Simulation summary

low-density non-crystalline InGaZnO₄ (mass density 5.24 g/cm³), O atom (bonded to 2 In, 1 Ga and 1 Zn; 2.61 Å from the defect) at interstitial H (charge -1; as H on metal; nearest metals In at 1.8 Å, Zn at 2.7 Å, Zn at 2.7 Å, Ga at 2.9 Å and Ga at 3.3 Å)
functional: r2SCAN
remark: such values missed their lab check; a learned potential made the glass; usually not the lowest form at this charge; the sign means little, as η is near 1
¹⁷O quadrupolar coupling constant C_Q: 2.44 MHz
EFG tensor asymmetry: 0.95